First-principles data

Within PBE0-D3(BJ)//ωB97X-D3(BJ), the gas-phase silylation Rh(Me-amd)(CO)2 + Si2H6 → Rh(SiH3)(CO)2 + SiH3N(C(CH3)(NCH3))(CH3) (Me-amd: N,N'-dimethylacetamidinate) (remark: not checked against measurements) is found to have an enthalpy change at 298 K from the separated reactants to the singlet activated complex of step 2 of 2 of -14.3 kJ mol⁻¹.

Within ωB97X-D3(BJ), the gas-phase oxidative addition Rh(acac) + Cl2 → Rh(acac)Cl2 (acac: acetylacetonate) (remark: a ground state's spin is unsure) is found to have a Rh Hirshfeld charge (first reactant) of 0.36 e.

Within RPBE on r2SCAN+rVV10 geometries, an orthorhombic (Pca2_1) HfO2(001) ferroelectric capacitor with B-terminated TiB2(0001) electrodes at zero bias (t_FE = 8 cation layers, TiB2 (AlB2 type) strained to the FE, abrupt interfaces, single domain, P referenced to Fm-3m fluorite) (remark: the same calculation in HSE06 missed its lab check) is found to have an E_F − E_V at the interface that the polarisation points towards of 1.61 eV.

Within hybrid DFT (HSE06), interstitial K in α-quartz GeO2 in P3121 (in the lowest form on its migration path) (remark: not checked against measurements) is found to have a relaxation volume for q = +1, E_F at the VBM of 28.5 Å3 and a relaxation volume in charge state +1 with the Fermi level at the conduction band minimum of 37.4 Å3.